perovskite SrTiO3 with 2 La substituting for Sr and 1 Sr vacancy per 4 formula units, lowest arrangement found, stress-free, space group Amm2
functional: r²SCAN+rVV10
remark: not checked against measurements
average La–ligand bond length: 2.639 angstrom
shortest bond distance involving lanthanum: 2.524 angstrom
effective number of nearest neighbors around La: 10.9
greatest distance of any La atom from its ideal site: 0.06 angstrom
average Sr–ligand bond length: 2.731 angstrom
shortest bond distance involving strontium: 2.584 angstrom

perovskite-type LaLuO3, P21/m film in (001) orientation, strained +2% along both in-plane directions
functional: r²SCAN+rVV10
remark: not checked against measurements
average La–ligand bond length: 2.492 angstrom
shortest bond distance involving lanthanum: 2.379 angstrom
effective number of nearest neighbors around La: 5.7
greatest distance of any La atom from its ideal site: 0.30 angstrom
average Lu–ligand bond length: 2.205 angstrom
shortest bond distance involving lutetium: 2.158 angstrom

perovskite-type CaTiO3 in which lanthanum replaces 2 of the calcium atoms and aluminum replaces 2 of the titanium atoms in 8 formula units, stress-free P1 structure, one SQS configuration
functional: r²SCAN+rVV10
remark: not checked against measurements
average La–ligand bond length: 2.579 angstrom
shortest bond distance involving lanthanum: 2.407 angstrom
effective number of nearest neighbors around La: 9.5
greatest distance of any La atom from its ideal site: 0.13 angstrom
average Ca–ligand bond length: 2.513 angstrom
shortest bond distance involving calcium: 2.348 angstrom

perovskite LaAlO3, (110) film at 0% biaxial strain, space group R-3c
functional: r²SCAN+rVV10
remark: not checked against measurements; its symmetry isn't settled
average La–ligand bond length: 2.649 angstrom
shortest bond distance involving lanthanum: 2.525 angstrom
effective number of nearest neighbors around La: 11.4
greatest distance of any La atom from its ideal site: 0.00 angstrom
average Al–ligand bond length: 1.896 angstrom
shortest bond distance involving aluminum: 1.896 angstrom

perovskite-type LaScO3, P21/m film in (001) orientation, strained -1% along both in-plane directions
functional: r²SCAN+rVV10
remark: not checked against measurements
average La–ligand bond length: 2.512 angstrom
shortest bond distance involving lanthanum: 2.369 angstrom
effective number of nearest neighbors around La: 6.7
greatest distance of any La atom from its ideal site: 0.26 angstrom
average Sc–ligand bond length: 2.089 angstrom
shortest bond distance involving scandium: 2.072 angstrom

ilmenite modification of LaGaO3, R-3, stress-free
functional: r²SCAN+rVV10
remark: not checked against measurements; the ilmenite-type cell is probably only metastable; the ilmenite-type cell's phonons weren't tested
average La–ligand bond length: 2.395 angstrom
effective number of nearest neighbors around La: 5.3
average Ga–ligand bond length: 2.021 angstrom
effective number of nearest neighbors around Ga: 5.9